DFT results

Task: estimate the r²SCAN result for spinel nickel cobalt sulphide.
Answer: G-modulus 59.3 GPa, Young's modulus (Y) 155 GPa, transverse contraction ratio 0.31, ρ_calc 5.04 g cm⁻³, incompressibility K 135 GPa and universal anisotropy index (5G_V/GR + KV/KR − 6) 0.01

Q: What does r²SCAN give for Mn2RhN in R-3m?
A: The reflectance at 450 nm is 51 %, the reflectance at 550 nm is 54 %, the reflectance at 633 nm is 59 % and the reflectance at 650 nm is 60 %.